Calculated properties

DFT-LDA run on orthorhombic CsHgSbSe3 (space group Cmc2_1, No. 36), under biaxial strain of +2% in the (100) plane, other dimensions fixed finished: mean nearest-neighbour distance = 2.781 Å, shortest Cs–neighbor distance in the first coordination shell = 3.574 Å, longest Cs bond length in the first coordination shell = 3.835 Å
GGA-PBEsol run on RhRu4 (space group R-3m), on the lattice of RhCo4 finished: mean nearest-neighbour distance = 2.489 Å, mean bond length between the Ru site and its 12 nearest neighbours = 2.516 Å
r²SCAN run on monoclinic SnSiO4 (space group P2, No. 3), under uniaxial strain of +2% in the [010] direction, other dimensions fixed finished: mean nearest-neighbour distance = 1.713 Å, shortest Si–neighbor distance in the first coordination shell = 1.620 Å, longest Si bond length in the first coordination shell = 1.645 Å
GGA-PBE run on TiSnS4, two-dimensional structure, strained -2% along both in-plane axes finished: mean nearest-neighbour distance = 2.470 Å, out-of-plane distance between the outermost atoms = 2.962 Å, shortest Sn–neighbor distance in the first coordination shell = 2.532 Å, longest Sn bond length in the first coordination shell = 2.601 Å
GGA-PBEsol run on monoclinic FeNi3B4 (space group Cm, No. 8), shear strain of +0.75% between the [010] and [001] directions finished: mean nearest-neighbour distance = 1.931 Å, shortest Fe–neighbor distance in the first coordination shell = 2.048 Å, longest Fe bond length in the first coordination shell = 2.146 Å
r²SCAN run on Cu2WS4, two-dimensional structure, strained +4% along both in-plane axes finished: mean nearest-neighbour distance = 2.269 Å, out-of-plane distance between the outermost atoms = 2.494 Å, shortest W–neighbor distance in the first coordination shell = 2.234 Å, longest W bond length in the first coordination shell = 2.234 Å
GGA-PBEsol run on monoclinic CoNi3Si8 (space group C2/m, No. 12), under uniaxial strain of +1.5% in the [010] direction, other dimensions fixed finished: mean nearest-neighbour distance = 2.308 Å, shortest Si–neighbor distance in the first coordination shell = 2.293 Å, longest Si bond length in the first coordination shell = 2.709 Å
r²SCAN run on SnAsSe, two-dimensional structure finished: mean nearest-neighbour distance = 2.514 Å, out-of-plane distance between the outermost atoms = 3.636 Å, lattice parameter a = 5.392 Å, cell length b = 10.95 Å, mean bond length between the Sn site and its 4 nearest neighbours = 2.603 Å
GGA-PBE run on GaP (space group F-43m), on the lattice of InP finished: mean nearest-neighbour distance = 2.578 Å, mean bond length between the Ga site and its 4 nearest neighbours = 2.578 Å
GGA-PBE run on MgSnSi2O7 (space group C2), on the lattice of CdSnSi2O7 finished: mean nearest-neighbour distance = 1.738 Å, mean bond length between the Mg site and its 4 nearest neighbours = 2.153 Å
PBE+D3(BJ) run on monoclinic Sn4S5Se3 (space group Pm, No. 6), at the lattice parameters of Mo4S5Se3 finished: mean nearest-neighbour distance = 2.447 Å, mean bond length between the Sn site and its 6 nearest neighbours = 2.732 Å
GGA-PBE run on orthorhombic TaW (space group Cmmm, No. 65), under uniaxial strain of +3% in the [010] direction, other dimensions fixed finished: mean nearest-neighbour distance = 2.793 Å, shortest W–neighbor distance in the first coordination shell = 2.793 Å, longest W bond length in the first coordination shell = 2.880 Å
r²SCAN run on tetragonal Sr2ZrSnO6 (space group I4/m, No. 87), under biaxial strain of +1.5% in the (001) plane, other dimensions fixed finished: mean nearest-neighbour distance = 2.191 Å, shortest O–neighbor distance in the first coordination shell = 2.057 Å, longest O bond length in the first coordination shell = 2.109 Å
GGA-PBEsol run on monoclinic CoZnO2 (space group Cm, No. 8), under biaxial strain of -2.25% in the (001) plane, other dimensions fixed finished: mean nearest-neighbour distance = 1.901 Å, shortest O–neighbor distance in the first coordination shell = 1.877 Å, longest O bond length in the first coordination shell = 1.953 Å
GGA-PBE run on NaBaIn2GaP4 (space group P-42m), -4.5% uniaxial strain along [001], other dimensions held finished: mean nearest-neighbour distance = 2.604 Å, shortest Na–neighbor distance in the first coordination shell = 2.540 Å, longest Na bond length in the first coordination shell = 2.540 Å
PBE+D3(BJ) run on rhombohedral Ga2TeSe (space group R3m, No. 160), under biaxial strain of +2% in the (0001) plane, other dimensions fixed finished: mean nearest-neighbour distance = 2.530 Å, shortest Te–neighbor distance in the first coordination shell = 2.660 Å, longest Te bond length in the first coordination shell = 2.660 Å
GGA-PBE run on rhombohedral SnSi4C5 (space group R3m, No. 160), shear strain of +4.5% between the [1-100] and [0001] directions finished: mean nearest-neighbour distance = 1.910 Å, shortest Sn–neighbor distance in the first coordination shell = 2.054 Å, longest Sn bond length in the first coordination shell = 2.218 Å
GGA-PBEsol run on trigonal Cd4SSe2Te (space group P3m1, No. 156), under biaxial strain of +2% in the (0001) plane, other dimensions fixed finished: mean nearest-neighbour distance = 2.649 Å, shortest Se–neighbor distance in the first coordination shell = 2.658 Å, longest Se bond length in the first coordination shell = 2.683 Å
GGA-PBEsol run on orthorhombic CrMn5GaGe (space group Amm2, No. 38), shear strain of +1.8% between the [001] and [010] directions (remark: doubtful) finished: mean nearest-neighbour distance = 2.437 Å, shortest Mn–neighbor distance in the first coordination shell = 2.399 Å, longest Mn bond length in the first coordination shell = 2.699 Å
DFT-LDA run on tetragonal CdPbBi2 (space group P-4m2, No. 115), at the lattice parameters of CdGeBi2 finished: mean nearest-neighbour distance = 3.118 Å, mean bond length between the Pb site and its 8 nearest neighbours = 3.118 Å
r²SCAN+D3(BJ) run on monoclinic NbPtS4 (space group P2/m, No. 10), at the lattice parameters of NbPtSe4 finished: mean nearest-neighbour distance = 2.445 Å, mean bond length between the S site and its 3 nearest neighbours = 2.470 Å
GGA-PBEsol run on monoclinic AuCr2GaO4 (space group C2/m, No. 12), under biaxial strain of +2% in the (001) plane, other dimensions fixed (remark: not the ground state) finished: mean nearest-neighbour distance = 2.017 Å, shortest O–neighbor distance in the first coordination shell = 1.956 Å, longest O bond length in the first coordination shell = 2.190 Å
GGA-PBE run on rhombohedral Li4In3GaSe8 (space group R3m, No. 160), under biaxial strain of +1% in the (0001) plane, other dimensions fixed finished: mean nearest-neighbour distance = 2.505 Å, shortest Ga–neighbor distance in the first coordination shell = 2.332 Å, longest Ga bond length in the first coordination shell = 2.589 Å
r²SCAN run on W2MoC3 (space group P-6m2), +2% uniaxial strain along [11-20], other dimensions held finished: mean nearest-neighbour distance = 2.203 Å, shortest Mo–neighbor distance in the first coordination shell = 2.204 Å, longest Mo bond length in the first coordination shell = 2.218 Å
r²SCAN run on trigonal ZrNb2MoN4 (space group P3m1, No. 156), at the lattice parameters of ZrW2MoN4 finished: mean nearest-neighbour distance = 2.193 Å, mean bond length between the Nb site and its 6 nearest neighbours = 2.203 Å
GGA-PBEsol run on In2GaTe2Se (space group P3m1), -4.5% biaxial strain in the (0001) plane, other dimensions held finished: mean nearest-neighbour distance = 2.843 Å, shortest In–neighbor distance in the first coordination shell = 2.811 Å, longest In bond length in the first coordination shell = 2.980 Å
PBE+D3(BJ) run on tetragonal InSb (space group P4/nmm, No. 129), at the lattice parameters of InBi finished: mean nearest-neighbour distance = 3.047 Å, mean bond length between the Sb site and its 4 nearest neighbours = 3.047 Å
r²SCAN run on Mg3Ag4In (space group R-3m), +1% biaxial strain in the (0001) plane, other dimensions held finished: mean nearest-neighbour distance = 2.843 Å, shortest In–neighbor distance in the first coordination shell = 2.914 Å, longest In bond length in the first coordination shell = 2.923 Å
GGA-PBEsol run on trigonal MoWAl2N4 (space group P3m1, No. 156), under uniaxial strain of +1.5% in the [0001] direction, other dimensions fixed finished: mean nearest-neighbour distance = 1.913 Å, shortest Al–neighbor distance in the first coordination shell = 1.848 Å, longest Al bond length in the first coordination shell = 1.912 Å
GGA-PBE run on MoS2, two-dimensional structure, +1.5% uniaxial strain along the shortest lattice vector finished: mean nearest-neighbour distance = 2.408 Å, out-of-plane distance between the outermost atoms = 3.115 Å, shortest Mo–neighbor distance in the first coordination shell = 2.408 Å, longest Mo bond length in the first coordination shell = 2.421 Å, transverse in-plane strain ε_trans = -0.376 %
GGA-PBEsol run on wurtzite CdS (space group P63mc), +2.4% uniaxial strain along [0001], other dimensions held finished: mean nearest-neighbour distance = 2.540 Å, shortest S–neighbor distance in the first coordination shell = 2.540 Å, longest S bond length in the first coordination shell = 2.554 Å
GGA-PBEsol run on MnP-type NiSi (space group Pnma, No. 62), under biaxial strain of +2.4% in the (001) plane, other dimensions fixed finished: mean nearest-neighbour distance = 2.292 Å, shortest Ni–neighbor distance in the first coordination shell = 2.292 Å, longest Ni bond length in the first coordination shell = 2.709 Å